Computed values

Task: estimate the PBEsol result for orthorhombic MoCo2 in Immm ((001) in-plane biaxial strain of +2%).
Answer: lowest zone-centre optic mode frequency (negative when imaginary) 135.5 cm⁻¹

Q: What does PBEsol give for monoclinic ordered Al0.5In0.5GaNAs in Pm ((001) in-plane biaxial strain of +1.5%)?
A: The lowest zone-centre optic mode frequency (negative when imaginary) is 73.66 cm⁻¹.

Task: estimate the HSE06 result for trigonal Ga3PSb2 in P3m1.
Answer: lowest zone-centre optic mode frequency (negative when imaginary) 45.14 cm⁻¹

Task: estimate the r²SCAN result for rhombohedral Cu3TaS3Te in R3m (shear strain of +3.38% between the [0001] and [1-100] directions).
Answer: lowest zone-centre optic mode frequency (negative when imaginary) 78.77 cm⁻¹

Task: estimate the PBEsol+D3(BJ) result for orthorhombic CH3Cl in Cmc21.
Answer: lowest zone-centre optic mode frequency (negative when imaginary) 83.31 cm⁻¹

Q: What does PBEsol give for monoclinic GaAl2BSb4 in Pm?
A: The lowest zone-centre optic mode frequency (negative when imaginary) is 50.64 cm⁻¹.

Q: What does PBEsol give for monoclinic ordered GeSe0.75S0.25 in Cm?
A: The lowest zone-centre optic mode frequency (negative when imaginary) is 32.46 cm⁻¹.

Experiment gives BaTiO3 (phase not stated) a size of the birefringence of 0.061 (single crystal, at 546 nm, melt-grown, ferroelectric phase). Experiment gives unstrained BaTiO3 (P4mm) an electronic permittivity of 5.8 (from n squared) and a refractive index of 2.365 (at 546 nm).
Q: What does PBEsol give for rhombohedral barium metatitanate (BaTiO3) in R-3 (with the lattice vectors of BaZrO3)?
A: The lowest zone-centre optic mode frequency (negative when imaginary) is 77.87 cm⁻¹, the mean electronic dielectric constant ε∞ is 4.680, the orientationally averaged refractive index in the long-wavelength limit is 2.163 and the refractive index difference ne − no is -0.261.

Q: What does PET-OMAD-S (machine-learned potential) give for orthorhombic Sr2AuGe in Amm2?
A: The lowest zone-centre optic mode frequency (negative when imaginary) is 64.13 cm⁻¹.

Q: What does PET-OMat-S+D3(BJ) (machine-learned potential) give for NbRuP in F-43m?
A: The lowest zone-centre optic mode frequency (negative when imaginary) is 259.6 cm⁻¹.

Q: What does r²SCAN give for tetragonal ordered MgSn0.5Si0.5N2 in I-42m?
A: The lowest zone-centre optic mode frequency (negative when imaginary) is 212.1 cm⁻¹, the κl,avg (300 K) is 50.56 W/mK, the κL (⊥ c, 300 K) is 54.23 W/mK, the c-axis lattice thermal conductivity at 300 K is 43.24 W/mK and the directionally averaged lattice thermal conductivity at 300 K without isotope scattering is 56.77 W/mK.

Task: estimate the HSE06 result for tetragonal CdZn2STe2 in I-4m2 (under uniaxial strain of +3% in the [001] direction, other dimensions fixed).
Answer: lowest zone-centre optic mode frequency (negative when imaginary) 43.47 cm⁻¹

Task: estimate the PET-OMat-S+D3(BJ) (machine-learned potential) result for rhombohedral ordered Al0.25Sc0.25In0.5N in R-3m.
Answer: lowest zone-centre optic mode frequency (negative when imaginary) 94.18 cm⁻¹, κl,avg (300 K) 6.738 W/mK, κL (⊥ c, 300 K) 7.426 W/mK, c-axis lattice thermal conductivity at 300 K 5.360 W/mK and directionally averaged lattice thermal conductivity at 300 K without isotope scattering 6.742 W/mK

Task: estimate the r²SCAN result for BaCaIr2Ge6 in Amm2 (at 9 GPa).
Answer: lowest zone-centre optic mode frequency (negative when imaginary) 82.58 cm⁻¹

Task: estimate the HSE06 result for orthorhombic YSn in Cmcm.
Answer: lowest zone-centre optic mode frequency (negative when imaginary) 72.77 cm⁻¹

Q: What does MACE-MPA-0 (machine-learned potential) give for orthorhombic Rb2LiBi in Cmcm?
A: The lowest zone-centre optic mode frequency (negative when imaginary) is 36.06 cm⁻¹.